Simulation summary

r2SCAN gives Ba3S5Ti [I4/mcm, #140] a G of 24 GPa and a Young's modulus (Y) of 61 GPa.

r2SCAN gives C8Hf4SbSc6 [P2/m, #10] a G of 70 GPa and a Young's modulus (Y) of 177 GPa.

r2SCAN+rVV10 predicts that In4Rb2Se7 [P31c, #159] has a G of 8 GPa and a Young's modulus (Y) of 21 GPa.

r2SCAN gives Li20Al4H7F25 [R3] a G of 30 GPa and a Young's modulus (Y) of 76 GPa.

r2SCAN gives CoLaSi [P4/nmm, #129] a G of 35 GPa and a Young's modulus (Y) of 84 GPa.

r2SCAN gives BCN [Cc, #9] a G of 97 GPa and a Young's modulus (Y) of 236 GPa.

r2SCAN predicts that Ga2Lu2O7Zn [P6_3mc, #186] has a G of 72 GPa and a Young's modulus (Y) of 192 GPa.

r2SCAN+rVV10 gives HfO6Ti2 [C2/m, #12] a G of 58 GPa and a Young's modulus (Y) of 157 GPa.

r2SCAN+U gives Fe6O17Sb6 [P-4, #81] a G of 21 GPa and a Young's modulus (Y) of 57 GPa.

r2SCAN predicts that La2SbN [Cmcm] has a G of 30 GPa and a Young's modulus (Y) of 78 GPa.

r2SCAN predicts that Sc3Te4 [I-43m] has a G of 30 GPa and a Young's modulus (Y) of 75 GPa.

r2SCAN+rVV10 predicts that Na6S8SbTa [P-4, #81] has a G of 7 GPa and a Young's modulus (Y) of 19 GPa.